Simulation summary

Q: What does r2SCAN+rVV10 give for a surface Pt atom (bonded to 9 Pt, and to N of the adsorbate; 0.2 Å above the adsorbate-free surface's top heavy atom; one of 2 alike) beside intact adsorbed Hf(NMe2)4 on bare Pt(111) surface (surface coverage 0.94 nm⁻²)?
A: The d_min(Pt–Pt) is 2.79 Å, the longest Pt–Pt bond length is 2.91 Å and the r(Pt_surf–N_ads) is 2.09 Å.